| crystal | symmetry | theory | shear modulus [GPa] | Young's modulus [GPa] | Poisson ratio (ν) | density ρ [g cm⁻³] | bulk modulus −V(∂P/∂V) [GPa] | universal anisotropy |
|---|---|---|---|---|---|---|---|---|
| La4IrSn2 | C2/m, monoclinic | r²SCAN | 23.8 | 62.4 | 0.31 | 7.46 | 53.6 | 0.24 |
| HfTaGe | I4/mmm | r²SCAN | 75.2 | 196 | 0.30 | 13.1 | 167 | 3.0 |